RuNbO4 (space group Cmmm), (100) surface, 9.7 Å film
functional: optB88-vdW
work function φ: 5.00 eV

CoPtNi(11-20) surface (space group P3m1), d_slab = 6.5 Å
functional: DFT (PBEsol)
work function φ: 4.85 eV

rock-salt ScP(001) surface, d_slab = 8.0 Å
functional: r2SCAN meta-GGA
remark: doubtful
work function φ: 4.10 eV

Ba2CuO3(010) surface (space group Immm), d_slab = 6.2 Å
functional: PBE+D3(BJ)
work function φ: 3.09 eV